Computed values

- Ni6AlGaSi4 in P6/mmm: PET-OMat-S (machine-learned potential) G$_{H}$ 90.11 GPa, E$_{Hill}$ 226.9 GPa, C11 274.3 GPa, C12 100.1 GPa, C13 80.33 GPa, C33 346.4 GPa
- C$_{4}$Cl$_{3}$CoO$_{4}$Pb in R3: rVV10 G$_{H}$ 4.57 GPa, E$_{Hill}$ 12.00 GPa, C11 16.52 GPa, C12 8.21 GPa, C13 5.37 GPa
- CrOs$_{3}$ in Pmmn: MACE-MPA-0 (machine-learned potential) G$_{H}$ 210.9 GPa, E$_{Hill}$ 529.4 GPa, polycrystalline Poisson's ratio ν (Hill average) 0.255, aggregate compressional wave velocity V$_{P}$ 5.835 km s⁻¹, transverse acoustic velocity v$_{T}$ in polycrystalline form 3.346 km s⁻¹, Debye temperature Θ$_{D}$ from the average sound velocity 462.2 K
- Al5P2AsSb2 in Imm2: PET-OMAD-S (machine-learned potential) G$_{H}$ 31.90 GPa, E$_{Hill}$ 82.26 GPa, polycrystalline Poisson's ratio ν (Hill average) 0.289, H$_{V}$ (empirical estimate) 4.817 GPa, aggregate compressional wave velocity V$_{P}$ 5.506 km s⁻¹, transverse acoustic velocity v$_{T}$ in polycrystalline form 2.999 km s⁻¹
- InGa2Al3Sb6 in R3: PET-MAD-S 1.6+D3(BJ) (machine-learned potential) G$_{H}$ 26.82 GPa, E$_{Hill}$ 68.36 GPa, C11 89.92 GPa, C12 36.30 GPa, C13 24.38 GPa, C33 104.5 GPa
- Co2NiAl5 in R-3m: MACE-MPA-0 (machine-learned potential) G$_{H}$ 47.61 GPa, E$_{Hill}$ 126.7 GPa, C11 207.0 GPa, C12 111.2 GPa, C13 74.99 GPa, C33 194.4 GPa
- MnPdNiGa in I$\bar{4}$m2: PET-OMat-S (machine-learned potential) G$_{H}$ 49.93 GPa, E$_{Hill}$ 133.4 GPa, C11 171.1 GPa, C12 102.5 GPa, C13 125.7 GPa, C33 178.7 GPa
- 9R-ZnS in R3m: PET-OMat-S (machine-learned potential) G$_{H}$ 34.99 GPa, E$_{Hill}$ 90.30 GPa, C11 122.0 GPa, C12 52.97 GPa, C13 39.91 GPa, C33 136.9 GPa; vs experiment: ZnS (sphalerite, F-43m): shear modulus 31.5 GPa (298 K); ZnS (zincblende, F-43m): Young's modulus 75 GPa